monoclinic HgGeSe(010) surface in No. 11, 7.9 Å thick film | HSE06 hybrid DFT | valence band maximum below the vacuum level 4.79 eV
cubic K2NaRhF6(110) surface in No. 225, 11.8 Å thick film | HISS | valence band maximum below the vacuum level 7.67 eV
orthorhombic ScSCl in No. 59, two-dimensional crystal, 1L | DFT-LDA | valence band maximum below the vacuum level 6.86 eV
hexagonal BaCdOS(11-20) surface in No. 186, 8.3 Å thick film | r2SCAN meta-GGA | valence band maximum below the vacuum level 4.71 eV